First-principles data

VTi4B6 (space group Cmmm) by DFT-r2SCAN → resistivity × MFP, worst axis 27.5 ×10⁻¹⁶ Ω m²
PdNi3TiZrHfAs4 (space group Pm) by DFT-r2SCAN → resistivity × MFP, worst axis 258 ×10⁻¹⁶ Ω m²
Nb3GeB (space group Cmcm) by DFT-r2SCAN → resistivity × MFP, worst axis 26.6 ×10⁻¹⁶ Ω m²
Ag3MnI2F6 (space group C2/m) by r2SCAN+U → resistivity × MFP, worst axis 108 ×10⁻¹⁶ Ω m², transport spin polarization Pt 14 %
Al4Ag6Y (space group P-6m2) by DFT-r2SCAN → resistivity × MFP, worst axis 16.8 ×10⁻¹⁶ Ω m²
CoMgYLa2 (space group P4/mmm) by DFT-r2SCAN → resistivity × MFP, worst axis 14.1 ×10⁻¹⁶ Ω m²
C40 TiSi2 by DFT-r2SCAN → resistivity × MFP, worst axis 16.4 ×10⁻¹⁶ Ω m²
AlCa (space group Pmmn) by DFT-r2SCAN → resistivity × MFP, worst axis 59.6 ×10⁻¹⁶ Ω m²
Pd2PtCu (space group Cmcm) by DFT-r2SCAN → resistivity × MFP, worst axis 10.3 ×10⁻¹⁶ Ω m², transport spin polarization Pt 10 %
CoFeB (space group Pnma) by DFT-r2SCAN → resistivity × MFP, worst axis 15.5 ×10⁻¹⁶ Ω m², transport spin polarization Pt 48 %
FeZr2Y (space group Immm) by DFT-r2SCAN → resistivity × MFP, worst axis 28.9 ×10⁻¹⁶ Ω m²
PtIrMo (space group Imm2) by DFT-r2SCAN → resistivity × MFP, worst axis 19.7 ×10⁻¹⁶ Ω m²